{"formula": "an extra Au atom in amorphous W2N", "case": "relaxed from the largest voids, mean over sites", "xc": "RPBE on r²SCAN geometries", "remark": "not checked against measurements; a learned potential made the glass; the glass settled further at some sites", "heat of solution relative to bulk Au [eV]": 0.47}
{"formula": "Co", "sg": "Fm-3m", "case": "interstitial H, ferromagnetic, most stable site, H next to 6 Co, H taken from H2 gas", "xc": "RPBE", "solution energy without ZPE correction [eV]": 0.31, "E_sol (with ZPE) [eV]": 0.33}
{"formula": "MoP", "sg": "P-6m2", "case": "Ru substituting for P, rich limits set by the pure elements or spontaneous vacancies, ignoring other compounds", "xc": "r²SCAN", "remark": "not checked against measurements", "heat of solution of bulk ruthenium at the Mo-rich limit [eV]": 3.19, "heat of solution of bulk ruthenium at the P-rich limit [eV]": 4.60}
{"formula": "N3Nb4", "sg": "I4/mmm", "case": "Al substituting for Nb, the lowest of the inequivalent sites, rich limits set by the pure elements or spontaneous vacancies, ignoring other compounds", "xc": "optB86b-vdW on r²SCAN geometries", "remark": "not checked against measurements", "heat of solution of bulk aluminum at the Nb-rich limit [eV]": 0.85, "heat of solution of bulk aluminum at the N-rich limit [eV]": -1.16}
{"formula": "a-SiOₓ, x = 1.5, with a single Ru interstitial", "case": "charge 0, mean over cells' lowest sites", "xc": "PBEsol on r²SCAN geometries", "remark": "not checked against measurements; the glass is a bond-switching model", "heat of solution relative to bulk Ru [eV]": 1.40, "solution energy referenced to the isolated Ru atom [eV]": -6.37}
{"formula": "NTa", "sg": "P-6m2", "case": "interstitial Si atom", "xc": "r²SCAN", "remark": "not checked against measurements; it pushes an atom of N off its site", "heat of solution of Si from bulk silicon [eV]": 8.94}
{"formula": "Al", "sg": "Fm-3m", "case": "vacancy-trapped nitrogen, N next to 4 Al, including the vacancy's formation, N taken from NH3 with release of H2", "xc": "PBEsol on rescaled r²SCAN geometries", "remark": "not checked against measurements; a site further from the vacancy may bind it more", "solution energy without ZPE correction [eV]": 1.12, "heat of solution with the ZPE correction calculated in r2SCAN [eV]": 0.72}
{"formula": "one additional Mo atom in an H-free amorphous SiOC network with 9% C", "case": "charge 0, mean over cells' lowest sites", "xc": "r²SCAN", "remark": "not checked against measurements; the glass is a bond-switching model", "heat of solution relative to bulk Mo [eV]": 3.51, "solution energy referenced to the isolated Mo atom [eV]": -2.10}
{"formula": "isolated Sn atom dissolved in sp²-bonded a-BN", "case": "charge 0, mean over cells' lowest sites", "xc": "r²SCAN", "remark": "not checked against measurements; the glass is a bond-switching model; the guest binds to a flaw of the glass in some cells; an electronic state is unsure; the glass settled further in some cells", "heat of solution relative to bulk Sn [eV]": 0.86, "solution energy referenced to the isolated Sn atom [eV]": -2.27}
{"formula": "WC", "sg": "P-6m2", "case": "Ni on W's site", "xc": "PBEsol on r²SCAN geometries", "remark": "not checked against measurements", "defect formation energy of dissolved Ni, chemical potentials fixed by bulk Ni and bulk W [eV]": 3.46}
{"formula": "NTi", "sg": "Fm-3m", "case": "S at a vacancy trap on the Ti sublattice, S next to 2 N, including the vacancy's formation, S taken from S2 gas, removed Ti referred to the pure element", "xc": "r²SCAN+rVV10 on rescaled r²SCAN geometries", "remark": "not checked against measurements", "solution energy without ZPE correction [eV]": 7.63, "heat of solution with the ZPE correction calculated in r2SCAN [eV]": 7.67}
{"formula": "Si2N2O in the amorphous state", "case": "one N2 molecule, at one cell's lowest site, centred 2.62 Å from the nearest atom of the undisturbed glass, closest contact N to N 2.71 Å", "xc": "rev-vdW-DF2 on r²SCAN+rVV10 geometries", "remark": "not checked against measurements; a learned potential made the glass; for the intact gas, which may also react with the glass", "gas insertion energy E_ins (w.r.t. the free gas, negative for binding) [eV]": 0.34}
{"formula": "an extra Bi atom in amorphous Si3N4", "case": "charge +2, Fermi level at mid-gap, mean over cells' lowest sites", "xc": "r²SCAN", "remark": "not checked against measurements; a learned potential made the glass; the guest binds to a flaw of the glass in some cells", "heat of solution relative to bulk Bi [eV]": 4.28, "solution energy referenced to the isolated Bi atom [eV]": 2.00}
{"formula": "amorphous AlN", "case": "one H2 molecule, at one cell's lowest site, centred 2.25 Å from the nearest atom of the undisturbed glass, closest contact H to N 2.01 Å", "xc": "r²SCAN+rVV10", "remark": "not checked against measurements; a learned potential made the glass; for the intact gas, which may also react with the glass", "gas insertion energy E_ins (w.r.t. the free gas, negative for binding) [eV]": 0.58, "zero-point correction to the dissolution energy [eV]": 0.17}
{"formula": "AuAl2", "sg": "Fm-3m", "case": "Cl trapped at a vacancy of Al, Cl next to 4 Au and 6 Al, including the vacancy's formation, Cl taken from Cl2 gas, removed Al referred to the pure element", "xc": "PBEsol on rescaled r²SCAN geometries", "remark": "not checked against measurements", "solution energy without ZPE correction [eV]": 1.77, "heat of solution with the ZPE correction calculated in r2SCAN [eV]": 1.78}
{"formula": "amorphous carbon-doped silicon oxide (SiCOH) with a methyl/Si molar ratio of one third (represented by Si30C10O55H30)", "case": "one He atom, at one cell's lowest site, centred 2.98 Å from the nearest atom of the undisturbed glass, closest contact He to O 2.99 Å", "xc": "rev-vdW-DF2 on r²SCAN+rVV10 geometries", "remark": "not checked against measurements; the glass is a bond-switching model", "gas insertion energy E_ins (w.r.t. the free gas, negative for binding) [eV]": -0.05}